Computed values

Compound  Space group  System  Theory  Result
CoNiSi  Pnma  (010) surface, 3.6 Å film  DFT-PBEsol  density of states within about 0.2 eV of the Fermi level 1.433 states/eV per atom
ThNi intermetallic  Pnma  (100) surface, 6.9 Å film  DFT-PBEsol  density of states within about 0.2 eV of the Fermi level 0.949 states/eV per atom
alpha-LaC₂ (100)  -  3.9 Å film  r2SCAN+D3(BJ)  density of states within about 0.2 eV of the Fermi level 0.321 states/eV per atom
Pt3NiSi4  P21/m  (010) surface, 5.3 Å film  r2SCAN+rVV10  density of states within about 0.2 eV of the Fermi level 0.422 states/eV per atom
Ni₂ZnGa intermetallic  P4/mmm  (110) surface, 4.0 Å film  DFT-r2SCAN  density of states within about 0.2 eV of the Fermi level 0.644 states/eV per atom
Ta  Im-3m  -  DFT-PBE  density of states within about 0.2 eV of the Fermi level 1.307 states/eV per atom; mean Fermi velocity 6.098 10⁵ m/s
YCuAs₂ (yttrium copper arsenide)  P4/nmm  (100) surface, 7.7 Å film  vdW-DF  density of states within about 0.2 eV of the Fermi level 0.182 states/eV per atom
HfNbC₂ (hafnium niobium carbide)  P4/mmm  (110) surface, 9.1 Å film  RPBE  density of states within about 0.2 eV of the Fermi level 0.237 states/eV per atom
rutile RhO₂ (110)  -  9.5 Å film  r2SCAN+rVV10  density of states within about 0.2 eV of the Fermi level 0.763 states/eV per atom
W3Mo4  C2/m  (110) surface, 8.6 Å film  DFT-PBEsol  density of states within about 0.2 eV of the Fermi level 0.871 states/eV per atom
CSi3  R3m  (11-20) surface, 8.5 Å film  DFT-PBEsol  density of states within about 0.2 eV of the Fermi level 0.288 states/eV per atom
delta-TiN (001)  -  12.6 Å film  WC  density of states within about 0.2 eV of the Fermi level 0.350 states/eV per atom
BaNi₂PAs (100)  I4mm  5.9 Å film  DFT (LDA)  density of states within about 0.2 eV of the Fermi level 0.644 states/eV per atom
WC-type NbN (11-20)  -  5.9 Å film  DFT-PBE  density of states within about 0.2 eV of the Fermi level 0.623 states/eV per atom
GaSn intermetallic  -  (100) surface slab, about 11 Å thick, with Si for the outermost Sn  PW91  density of states within about 0.2 eV of the Fermi level 0.490 states/eV per atom
CaLa₅ intermetallic  C2/m  (010) surface, 7.5 Å film  BLYP  density of states within about 0.2 eV of the Fermi level 1.945 states/eV per atom